{"compound": "SnSeS", "space_group": "Imma", "system": "(110) surface, 10.6 Å film", "method": "GGA-PBEsol", "CBM depth below vacuum [eV]": 5.31}
{"compound": "Cs2PdC2", "space_group": "P-3m1", "system": "(11-20) surface, 8.6 Å film", "method": "GGA-PBE", "CBM depth below vacuum [eV]": 1.61}
{"compound": "ordered In0.8Ga0.2P", "space_group": "Imm2", "system": "(100) face, 6.1 Å film", "method": "GGA-PBEsol", "CBM depth below vacuum [eV]": 4.72}
{"compound": "C-type Lu2Si2O7", "system": "(110) face, 15.8 Å film", "method": "revPBE", "CBM depth below vacuum [eV]": 1.93}
{"compound": "tin oxide (SnO)", "space_group": "Pnma", "system": "2D sheet, 2 layers", "method": "HSE06", "CBM depth below vacuum [eV]": 2.79, "experiment": "SnO (P4/nmm): electron affinity 3.8 eV (printed film about 4 nm thick, UPS)"}
{"compound": "Sn2SSe", "space_group": "Amm2", "system": "sheet, 4 layers", "method": "GGA-PBEsol", "remark": "doubtful", "CBM depth below vacuum [eV]": 3.95}
{"compound": "AlN", "space_group": "Fm-3m", "system": "(110) surface, 8.6 Å film", "method": "LDA", "CBM depth below vacuum [eV]": 3.63, "experiment": "AlN (wurtzite, P63mc): electron affinity 1.9 eV (298 K)"}
{"compound": "MgZnO2", "space_group": "P3m1", "system": "(11-20) surface, 8.2 Å film", "method": "HSE06@PBE", "CBM depth below vacuum [eV]": 3.44}
{"compound": "3R-MoS2", "space_group": "R3m", "system": "2D sheet, 3 layers", "method": "LDA", "remark": "doubtful", "CBM depth below vacuum [eV]": 4.42, "experiment": "MoS2 (P63/mmc): electron affinity 4 eV"}
{"compound": "ordered Sc0.5In0.5N", "space_group": "C2/m", "system": "(100) face, 20.6 Å film", "method": "GGA-PBE", "CBM depth below vacuum [eV]": 2.59}
{"compound": "SiP", "system": "As_P (site 3 of 3) in a sheet, 1 in 18", "method": "PBE0@PBE", "remark": "doubtful", "CBM depth below vacuum [eV]": 3.17}
{"compound": "Sb2SeTe2", "space_group": "C2/m", "system": "(010) face, 6.3 Å film", "method": "GGA-PBEsol", "CBM depth below vacuum [eV]": 4.32}
{"compound": "Zr3PtSeS7", "system": "2D sheet", "method": "HSE06@PBE", "CBM depth below vacuum [eV]": 5.15}
{"compound": "WSeTe", "system": "2D sheet", "method": "HSE06", "remark": "doubtful", "CBM depth below vacuum [eV]": 3.86}
{"compound": "WSTe", "space_group": "R3m", "system": "2D sheet, 1 layer", "method": "LDA", "remark": "doubtful", "CBM depth below vacuum [eV]": 4.70}
{"compound": "barium lead arsenide (Ba2PbAs2)", "space_group": "Cmc2_1", "system": "(100) face, 8.9 Å film", "method": "GGA-PBEsol", "CBM depth below vacuum [eV]": 2.32}
{"compound": "La2GeBr2", "space_group": "R-3m", "system": "2D sheet, 2 layers", "method": "BLYP+D3", "CBM depth below vacuum [eV]": 3.92}
{"compound": "cassiterite (SnO2)", "system": "(110) face, 13.5 Å film", "method": "LDA", "CBM depth below vacuum [eV]": 7.06, "experiment": "SnO2 (P42/mnm): electron affinity 4.9 eV"}
{"compound": "GaAlO3", "space_group": "R-3", "system": "(0001) surface, 13.3 Å film", "method": "HSE06@PBE", "CBM depth below vacuum [eV]": 2.37}
{"compound": "ordered Zr0.5Ti0.5O2", "space_group": "Pmn2_1", "system": "(100) face, 3.9 Å film", "method": "optB88-vdW", "CBM depth below vacuum [eV]": 3.56}
{"compound": "magnesium chloride (MgCl2)", "system": "2D sheet", "method": "PW91", "CBM depth below vacuum [eV]": 2.34}
{"compound": "beta-Sn3N4", "space_group": "P6_3/m", "system": "(0001) face, 8.6 Å film", "method": "r²SCAN", "CBM depth below vacuum [eV]": 5.60}
{"compound": "Li4NH", "space_group": "I41/a", "system": "(001) surface, 9.8 Å film", "method": "GGA-PBEsol", "CBM depth below vacuum [eV]": 1.43}
{"compound": "lithium palladium oxide (Li2PdO2)", "space_group": "Immm", "system": "(010) face, 5.7 Å film", "method": "GGA-PBEsol", "CBM depth below vacuum [eV]": 3.29}